Computed values

Task: estimate the r²SCAN result for ScAgSe2 (P-421m).
Answer: a 6.585 Å and c-axis lattice parameter 4.045 Å

Task: estimate the r²SCAN result for a Zr(La) center in Ba3LaMg4 (P4/mmm) (substituted fraction x = 1/4).
Answer: a 4.104 Å, c-axis lattice parameter 17.93 Å, mean dopant–neighbour distance over the 8 closest atoms 3.112 Å and relative variation of the volume per atom -3.152 %

Q: What does r²SCAN give for N substituting for O (next to 1 Al, 1 Cu and 2 In) in Cu2InAlO4 (P2/m) (1 in 16)?
A: The a is 5.429 Å, the cell length b is 3.063 Å, the c-axis lattice parameter is 5.970 Å, the mean dopant–neighbour distance over the 4 closest atoms is 1.974 Å and the relative variation of the volume per atom is 0.401 %.

Task: estimate the r²SCAN result for a Cu(Ni) center in MgNiSi (Pnma) (substituted fraction x = 1/8).
Answer: a 6.348 Å, cell length b 3.966 Å, c-axis lattice parameter 6.763 Å, mean dopant–neighbour distance over the 4 closest atoms 2.397 Å and relative variation of the volume per atom 0.908 %

Q: What does r²SCAN give for C substituting for B in Ta2FeB2 (P4/mbm) (1 in 12)?
A: The a is 5.886 Å, the c-axis lattice parameter is 3.228 Å, the average distance from the dopant site to its nearest neighbor is 1.710 Å and the relative variation of the volume per atom is -0.576 %.

Task: estimate the r²SCAN result for MgMo2Ni3 (P4/mmm).
Answer: a 2.674 Å, c-axis lattice parameter 10.97 Å, mass per unit volume 8.299 g/cm3, average nearest-neighbor distance 2.612 Å and average distance d_avg from Ni to the 12 nearest atoms 2.645 Å

Q: What does r²SCAN give for a Se(P) center in BaPPt2 (I41/amd) (substituted fraction x = 1/8)?
A: The a is 5.243 Å, the c-axis lattice parameter is 15.37 Å, the mean dopant–neighbour distance over the 4 closest atoms is 2.509 Å and the relative variation of the volume per atom is 0.891 %.

Q: What does r²SCAN give for Y3Ag3Al7Ge (P1) (far pair)?
A: The a is 8.263 Å, the cell length b is 8.340 Å, the c-axis lattice parameter is 8.698 Å and the minimum distance between the two germanium atoms is 4.456 Å.

Task: estimate the GGA-PBEsol result for a (100)-oriented film of Al2BP3 (roughly 7 angstroms thick, using the ordered phase's crystallographic axes).
Answer: a 5.252 Å, cell length b 10.94 Å, average nearest-neighbor distance 2.085 Å and separation of the outermost nuclei along the surface normal 5.830 Å

Q: What does r²SCAN give for Al3AuGe2Y3 (P-62m)?
A: The a is 7.040 Å, the c-axis lattice parameter is 4.252 Å, the mass per unit volume is 6.277 g/cm3, the average nearest-neighbor distance is 2.784 Å and the minimum distance between any two atoms is 2.695 Å.

Q: What does HSE give for a Cr(Ge) center in GeO8Zr3 (I-42m) (substituted fraction x = 1/4)?
A: The a is 5.001 Å, the c-axis lattice parameter is 10.45 Å, the mean dopant–neighbour distance over the 4 closest atoms is 1.786 Å and the relative variation of the volume per atom is -0.042 %.

Task: estimate the r²SCAN result for a Sr(Ti) center in alpha-Ti (P63/mmc) (dopant: Sr, 3.12%).
Answer: a 2.966 Å, c-axis lattice parameter 4.670 Å, mean dopant–neighbour distance over the 12 closest atoms 3.061 Å and relative variation of the volume per atom 2.751 %

Q: What does r²SCAN give for Co3Rh2 (R-3m)?
A: The a is 2.614 Å, the c-axis lattice parameter is 31.27 Å, the mass per unit volume is 10.30 g/cm3, the average nearest-neighbor distance is 2.540 Å and the minimum distance between any two atoms is 2.458 Å.

Q: What does r2SCAN+D3(BJ) give for an As(S) center (next to 3 Mo) in MoS4Ta (P-6m2) (substituted fraction x = 1/16)?
A: The a is 3.266 Å, the c-axis lattice parameter is 12.16 Å, the mean dopant–neighbour distance over the 3 closest atoms is 2.533 Å and the relative variation of the volume per atom is 0.341 %.

Q: What does r²SCAN give for PdSnF6 (P-31c)?
A: The a is 5.094 Å and the c-axis lattice parameter is 9.901 Å.

Q: What does GGA-PBEsol give for Mn substituting for Co (next to 6 Co, 2 Ni and 4 Ru) in RuCo2Ni (Pmm2) (1 in 16) (remark: doubtful)?
A: The a is 2.522 Å, the cell length b is 4.054 Å, the c-axis lattice parameter is 4.387 Å, the mean dopant–neighbour distance over the 12 closest atoms is 2.511 Å and the relative variation of the volume per atom is 0.104 %.